B2NP in R3m, No. 160 by PET-OMat-S (machine-learned potential) => lowest optical phonon at the zone centre (negative if imaginary) 190.7 cm⁻¹
Sc2SSe2 in R-3m, No. 166 by rVV10 => lowest optical phonon at the zone centre (negative if imaginary) 63.39 cm⁻¹
scandium zirconium zinc nitride Sc2ZrZnN in P4/mmm, No. 123 by PET-OMat-S (machine-learned potential) => lowest optical phonon at the zone centre (negative if imaginary) 130.0 cm⁻¹
LaAlSn2 intermetallic in P-3m1, No. 164 by PBEsol => lowest optical phonon at the zone centre (negative if imaginary) 52.98 cm⁻¹, resistivity from phonons at 300 K (in the basal plane) 67.50 μΩ cm, resistivity from phonons at 300 K (along c) 154.1 μΩ cm, electron-phonon coupling constant λ 0.720, electrons' mean free path at 300 K 3.602 nm
Y2Cu2Zn in Immm by PET-MAD-S 1.6 (machine-learned potential) => lowest optical phonon at the zone centre (negative if imaginary) 119.5 cm⁻¹
SrLiAs in P63/mmc by optB88-vdW => lowest optical phonon at the zone centre (negative if imaginary) 89.24 cm⁻¹
BaSr3Pd in Pm-3m by PBEsol => lowest optical phonon at the zone centre (negative if imaginary) 41.35 cm⁻¹, electron-phonon coupling constant λ 0.148, electrons' mean free path at 300 K 11.62 nm
Sn7Ge3PbSi in P3m1, No. 156, at a pressure of 4.5 GPa by PET-OMat-S (machine-learned potential) => lowest optical phonon at the zone centre (negative if imaginary) 19.37 cm⁻¹
DyMn2GeSi in I4mm, No. 107 by SevenNet-0 (machine-learned potential) => lowest optical phonon at the zone centre (negative if imaginary) 112.8 cm⁻¹
NaAgCdSnS4 in I-4, No. 82, in the NaAgZnSnS4 lattice by PBEsol => lowest optical phonon at the zone centre (negative if imaginary) 25.35 cm⁻¹
cesium iridium selenide CsIrSe2 in P63/mmc, No. 194 by SOGGA11 => lowest optical phonon at the zone centre (negative if imaginary) 24.58 cm⁻¹
Na2YBiTe3Se in Pm, No. 6, +1% (010) biaxial strain by r²SCAN => lowest optical phonon at the zone centre (negative if imaginary) 46.43 cm⁻¹, mean electronic relative permittivity 8.114, long-wavelength refractive index (mean over directions) 2.848